Ge, complex formed by a fluorine interstitial defect and a vacancy, N↑ − N↓ equivalent to 2 μB at q = -1 and 1 μB at q = -2; DD-r2SCAN (remark: the spin is unsure); configuration coordinate displacement ΔQ for the -1/-2 transition: 6.06 amu^½ Å; max. atomic displacement, -1/-2: 0.79 angstrom
diamond (C), substitutional rhenium dopant, q = -1, no scattering by free electrons or holes; PBEsol (partly with r2SCAN force constants) + T-matrix and Boltzmann transport (remark: the same calculation in r2SCAN missed its lab check on dopants that give free carriers; from a small supercell, whose images affect the defect strongly); defect density required to reduce the lattice thermal conductivity by 10% at 300 K: 1.2e+18 per cm³; defect density required to reduce the lattice thermal conductivity by 50% at 300 K: 1.7e+19 per cm³
oxygen vacancy near the a-Al2O3/a-In3GaZn2O8 interface, 0.4 Å into the amorphous Al2O3 from interface 1, total charge +1, reaction: H in the O vacancy → the vacancy + H on a nearby anion; HSE06 hybrid DFT (remark: one path at one site in one model; not checked against measurements); energy barrier from the initial state to the transition state: 2.08 eV; reverse energy barrier: 1.10 eV; energy change of the reaction (products minus reactants): 0.98 eV
beta-Si3N4 in No. 176, complex formed by antisite silicon on the nitrogen sublattice and a magnesium-on-silicon substitution, charge -2, C1 but nearly Cs symmetry, local vibrational mode: the 3rd highest of 4 found about its light atoms, mostly of atoms other than the defect's Mg; RPBE at r2SCAN's lattice (remark: further local modes may be missing; may lie within the host's longitudinal optical band); harmonic frequency: 1168 cm⁻¹
α-cristobalite SiO2 cut along the (101) plane and hydroxylated to 4.9 Q³ Si–OH groups per nm², etch step (*NH)(*O)2SiF + CH3F(g) → (*NH)(*O)SiF2 + *OCH3 (CH3F breaking the Si-O back bond; NH in place of one of the site's O neighbours), periodic slab with a lateral area of 1.63 nm²; rev-vdW-DF2//r2SCAN+rVV10 (remark: r2SCAN+rVV10 missed its lab check on barriers); E(TS) − E(adsorbed reactants): 3.20 eV; transition-state energy minus the sum of the isolated reactant energies: 2.78 eV; reverse activation barrier: 1.67 eV
complexation reaction [Ag(H2O)5]⁺ + S2O3²⁻ → [Ag(S2O3)(H2O)]⁻ + 4 H2O in water, ligand, in any protonation state: thiosulfate; PBE0-D3(BJ)/SMD//B3LYP-D4 with no outer waters (remark: the same calculation in ωB97M-V/SMD missed its lab check; the method's mean absolute error on like measurements is 8.8 log units; a structure keeps a stray imaginary mode); log K for binding at 25 °C: 19.2
tetragonal (P42/nmc) HfO2 with Ni on 6.25% of the cation sites and compensating vacancies on 3.12% of the O sites, stress-free, one quasi-random Hf30Ni2O62 cell; DFT-LDA (remark: the same calculation in r2SCAN+rVV10 missed its lab check; the tetragonal cell is distorted, and is tetragonal only on average; functionals disagree widely); mean strain-clamped static permittivity, electronic plus ionic: 28.2; lowest principal clamped static permittivity ε^S: 20.5; intermediate principal static dielectric constant at constant strain: 30.5; ε_max^S (static, largest principal value): 33.6
hydroxylated β-Ga2O3(010), with 5.8 terminal OH and 5.8 bridging OH per nm², etch step *Ga + *OH + HF(g) → *Ga-F + H2O(g) (HF turning OH into H2O), periodic slab with a lateral area of 1.37 nm²; HSE06-D3(BJ)//r2SCAN+rVV10 (remark: not checked against measurements); E(TS) − E(adsorbed reactants): 0.23 eV; transition-state energy minus the sum of the isolated reactant energies: -0.55 eV; reverse activation energy relative to the adsorbed products: 0.48 eV
amorphous InGaZnO4, O atom (bonded to 2 In and 1 Ga; to 2 In, 1 Ga and 1 Zn without the defect; 3.62 Å from the defect) at interstitial H (charge +1; as a hydroxyl; nearest metals Ga at 2.4 Å, In at 2.6 Å, Ga at 2.8 Å, Ga at 2.9 Å and Zn at 3.0 Å); HSE06 on r2SCAN geometries (remark: such values missed their lab check; a learned potential made the glass; includes a lasting rearrangement of the glass); ¹⁷O quadrupolar coupling constant C_Q: 5.22 MHz
CH2CH2OH* → CHCH2OH* + H* on Ir(111); r2SCAN+rVV10//rev-vdW-DF2 (remark: the same calculation in rev-vdW-DF2 missed its lab check); Ea from the adsorbed reactant: 0.40 eV
the gas-phase dissociative ionization e⁻ + AlHPh → AlH + Ph⁺ + 2 e⁻; PBE0-D3(BJ)//ωB97X-D3(BJ) (remark: not checked against measurements); 0 K thermochemical threshold energy: 10.73 eV
gas-phase dissociative ionization e⁻ + AsHPh → AsH + Ph⁺ + 2 e⁻; ωB97M-V//ωB97X-D3(BJ) (remark: not checked against measurements); 0 K thermochemical threshold energy: 11.18 eV
adlayer of atomic O on Si-terminated PtSi(011) (axes b < a < c), simulation cell of 1.58 nm² in the surface plane; rev-vdW-DF2 (remark: the surface itself rearranges; lies above a mixture of thinner and denser layers in rev-vdW-DF2); work function at an adsorbate density of 2.5 nm⁻²: 6.44 eV; mean Bader charge per adsorbate at 2.5 per nm²: -1.40 e
Mg in place of Al paired with Hf in place of Al at the 180° domain wall on (11-20) in wurtzite AlN, the armchair inversion boundary, charge 0, defect at (0.333, 0.667, 0) and (-0.333, 0.333, -0.5) of the non-polar parent's cell, one defect per 107 Å² of wall, wall moving held flat; LDA on r2SCAN+rVV10 geometries (remark: not checked against measurements); overall activation energy for the domain wall to cross the defect, easier direction: 1.999 eV; overall energy barrier for the domain wall to pass the defect, harder direction: 2.050 eV; clean-wall barrier for an equal wall area: 1.946 eV
WSi2 in I4/mmm, C11b structure, in shear on (010) along [100], other stresses relaxed; r2SCAN meta-GGA; length of the most stretched W–Si bond at 0% shear strain: 2.610 angstrom; length of the most stretched W–Si bond at 1.4% shear strain: 2.624 angstrom; length of the most stretched W–Si bond at 3.5% shear strain: 2.647 angstrom; length of the most stretched W–Si bond at 7% shear strain: 2.687 angstrom; length of the most stretched W–Si bond at 10.5% shear strain: 2.730 angstrom; length of the most stretched W–Si bond at 14% shear strain: 2.776 angstrom
a-ZrO2, reaction Zr-O + H2O → Zr-OH + H-O of one molecule with one Zr-O bond, attack on Zr bonded to 6 O, cleaving one 1.96 Å bond to O that bridges 2 Zr at 146°, site chosen for low product energy; PBE0-D3(BJ) on r2SCAN+rVV10 geometries (remark: barely checked against measurements; a learned potential made the glass; other bonds change too; probably about 0.2 eV too low, to judge by coupled cluster on molecules; the search is unsure in glasses with a metal; the attacked bond doesn't fully break); saddle-point energy (isolated molecule + pristine glass taken as zero): -0.11 eV; barrier height from the molecule's lowest-energy configuration adjacent to the bond: 0.56 eV
reaction B(SiH3)3(g) + e⁻ → B(SiH3)2(g) + SiH3⁻(g); CCSD(T)//ωB97X-D3(BJ) (remark: not checked against measurements); 0 K thermochemical threshold energy: 2.09 eV
2H-WS2, lanthanum-on-tungsten substitution; DD-RSH-CAM (remark: the carriers may be the host's own; not converged with the cell's size; this method missed its lab check on levels); zero-phonon line for electron capture in charge state 0: 1.26 eV; E_rel (e⁻ capture at q = 0): 0.02 eV; peak emission energy Eem for electron capture at charge 0 (if radiative): 1.24 eV; PL band width W(300 K) for electron capture by the 0 state: 0.08 eV
reaction Mo((CH3)3CN)2(N(CH3)2)2* → Mo((CH3)3CN)(N(CH3)2)2* + (CH3)3CN* on Mo(321); r2SCAN+rVV10//rev-vdW-DF2 (remark: the same calculation in rev-vdW-DF2 missed its lab check; no saddle was found on the path); energy of the highest point on the proposed path relative to the adsorbed reactant: 0.12 eV; E_max of the proposed path vs. gas-phase reactant: -5.19 eV
amorphous In-Ga-Zn oxide (In:Ga:Zn = 10:1:1), O atom (bonded to 3 In at 2.06 to 2.15 Å), defect-free, quenched sample 2; HSE06 on r2SCAN geometries (remark: such values missed their lab check; a learned potential made the glass); ¹⁷O quadrupolar coupling constant C_Q: 5.29 MHz
C_ad on free-standing ML 2H-MoTe2; rev-vdW-DF2 (remark: the same atoms are lower as another defect; such values missed their lab check); E(+2/+1) - E_VBM: -0.16 eV; E_CBM - E(+2/+1): 1.27 eV; charge-state transition energy E(+2/+1) on the absolute vacuum scale: -5.24 eV; E(+1/0) - E_VBM: 0.49 eV; E_CBM - E(+1/0): 0.62 eV; charge-state transition energy E(+1/0) on the absolute vacuum scale: -4.59 eV
Li3In2 in R-3m, r2SCAN structure; r2SCAN + spin-orbit coupling; ρλ along the a axis at constant λ: 15.7 ×10⁻¹⁶ Ω m²; ρ₀λ product along c (constant mean free path approximation): 22.3 ×10⁻¹⁶ Ω m²; ρ·λ (constant-MFP model, with ρ taken as 3/Tr σ): 17.4 ×10⁻¹⁶ Ω m²
SiH(NH2)2(NHSiH3) + H3PO4 reaction leading to SiH3(NH2) + P(O)(OH)2(OSiH(NH2)2) in an aqueous medium, 1 M undissociated species in pure water, implicit solvent only; ωB97M-V/C-PCM//B3LYP-D4 (remark: checked against only a few measurements); reaction free energy at 25 °C: -51.5 kJ mol⁻¹
NiSi in No. 62, vacancy-mediated gallium diffusion, replacing silicon, paired with a silicon vacancy, b the shortest and c the longest axis; r2SCAN meta-GGA (remark: this method missed its lab check; an upper bound); activation energy for diffusion with a frozen-in vacancy concentration: 1.53 eV
free pair of neutral helium and sodium atoms, lowest-energy spin-unrestricted solution found; scalar-relativistic r2SCAN; excess of α over β electrons at an interatomic distance of 0.6 Å: 1; excess of α over β electrons at an interatomic distance of 0.7 Å: 1; excess of α over β electrons at an interatomic distance of 0.8 Å: 1; excess of α over β electrons at an interatomic distance of 0.9 Å: 1; excess of α over β electrons at an interatomic distance of 1 Å: 1; excess of α over β electrons at an interatomic distance of 1.1 Å: 1
an isolated pair of neutral Ni and La atoms, lowest electronic state found, spin-unrestricted; scalar-relativistic r2SCAN; ⟨S²⟩ at 1.3 Å: 0.78; ⟨S²⟩ at 1.4 Å: 0.79; ⟨S²⟩ at 1.5 Å: 0.80; ⟨S²⟩ at 1.6 Å: 0.79; ⟨S²⟩ at 1.8 Å: 0.78; ⟨S²⟩ at 2 Å: 0.76
clean W(110) surface, reaction Mo(NMe2)4 → C8H23MoN4* + H* (by C-H scission; Mo(NMe2)4 = tetrakis(dimethylamido)molybdenum) at a full inhibitor layer of aniline (bound by aniline → C6H6N* + ½ H2; 2.0 per nm²), lateral cell area: 1.48 nm²; optB88-vdW//r2SCAN+rVV10 (remark: not checked against measurements); reaction energy to the adsorbed products, relative to the separated reactants: -1.23 eV
4H-SiC, iron interstitial defect, 4H polytype, charge +1, spin 3/2, about C3v symmetry, nucleus: Si with 4 C at 1.88 to 1.90 Å, 3.87 Å from the atom with the most spin, mean of 3 alike; HSE06 hybrid DFT (remark: the isotropic part lacks core polarization); ²⁹Si Fermi contact term: -5.50 MHz; axial spin-dipolar term b of the ²⁹Si A-tensor (A∥ = a_iso + 2b): -0.56 MHz
threefold-coordinated N with a dangling bond (bonded to three Ga) near Si3N4/GaN interfaces on polar GaN faces, 0.9 Å into the GaN from interface 2, the N face, (000-1), of GaN against Si3N4, total charge +1, reaction: N-H + H on an anion → bare N + H2; HSE06 hybrid DFT (remark: one path at one site in one model; an end point may not be fully relaxed; the path dips below its start; not checked against measurements); E(initial) − E(neutral DB) − E(H2, gas) − E(hole at GaN VBM): -4.24 eV
CNC(CH2)NC* → CH2CNC* + CN* on Ru(0001); rev-vdW-DF2; TS N···C distance (bond cleavage): 2.01 angstrom; TS imaginary mode frequency with a frozen slab (absolute value): 378 cm⁻¹; net Bader charge of the adsorbate at the transition state: -1.42 e; E_ZPE(TS) − E_ZPE(IS): -0.09 eV
gas-phase reaction Mo(O)HBr2 → MoOBr + HBr; PBE0-D3(BJ) (remark: not checked against measurements); molar enthalpy of reaction, Δ_rH_m, at 298 K: 251.7 kJ mol⁻¹; ΔS of reaction at T = 298 K and p = 1 bar: 148 J/(mol K)
MoI4 in No. 36; r2SCAN+rVV10//rev-vdW-DF2 (remark: not checked against measurements; open d shells are described poorly without a U); ΔGf(200 °C) from Mo(s) and I2(g, 1 bar), harmonic approximation: -0.240 eV atom⁻¹; ΔGf(300 °C) from Mo(s) and I2(g, 1 bar), harmonic approximation: -0.177 eV atom⁻¹; ΔGf(400 °C) from Mo(s) and I2(g, 1 bar), harmonic approximation: -0.115 eV atom⁻¹